We ran HSE06+D3 on a two-dimensional crystal of monoclinic RhInBr<sub>6</sub> (C2) (1L) and found that its ⟨d<sub>NN</sub>⟩ is 2.507 Å, its height difference Δz between the highest and lowest atoms is 2.919 Å and its lattice parameter along the a axis is 6.590 Å.

We ran HSE06 on cubic ZrHf<sub>3</sub>N (Pm-3m) and found that its density of electronic states g(E) within roughly 0.4 eV on either side of the Fermi level is 0.706 states/eV per atom.

We ran r2SCAN on orthorhombic Ga<sub>5</sub>Zr<sub>3</sub> (Cmcm) and found that its density of electronic states g(E) within roughly 0.4 eV on either side of the Fermi level is 0.358 states/eV per atom.

We ran r2SCAN+SOC on the tetragonal Ga<sub>5</sub>YLa<sub>4</sub>(110) surface (P4/mmm) (5.2 Å thick film) and found that its electron work function is 2.8 eV.

When VPd4Cu3 (Pmma) is calculated with PBEsol, the density of electronic states g(E) within roughly 0.4 eV on either side of the Fermi level is 0.786 states/eV per atom.

When Ru4CoAl5 (P4/mmm) is calculated with LDA (remark: doubtful: it includes the strain energy of another functional's geometry), the enthalpy of formation is -0.6 eV/atom.

We ran vdW-DF-C09 on the (0001) surface of Pt7Au2 (P-31m) (13.7 Å film) and found that its density of electronic states g(E) within roughly 0.2 eV on either side of the Fermi level is 1.500 states/eV per atom.

We ran r2SCAN+SOC on a neutral S-on-As antisite (site 1 of 2) in Y8SiAs4S3 (R-3m) (32-atom cell) and found that its density of electronic states g(E) within roughly 0.4 eV on either side of the Fermi level is 0.254 states/eV per atom.

When N substituting for O (site 3 of 3) in KBa3Nb4O12 (P4/mmm) (1 in 24) is calculated with HSE03, the density of electronic states g(E) within roughly 0.4 eV on either side of the Fermi level is 0.187 states/eV per atom.

When the orthorhombic AgAuLa<sub>2</sub>Mg<sub>4</sub>(110) surface (Amm2) (4.0 Å thick film) is calculated with PET-OMAD-S (machine-learned potential), the surface energy is 0.8 J/m².

We ran r2SCAN on zirconium replacing aluminum (site 2 of 3) in orthorhombic Al<sub>6</sub>Fe (Cmcm) (1 out of 24) and found that its energy of substitution is -0.3 eV.

We ran PET-OMat-S+D3(BJ) (machine-learned potential) on monoclinic BiGa<sub>8</sub>Se<sub>7</sub> (C2/m) (dopants on nearby sites) and found that its pair interaction energy E<sub>int</sub> (negative values indicate attraction) is -0.272 eV.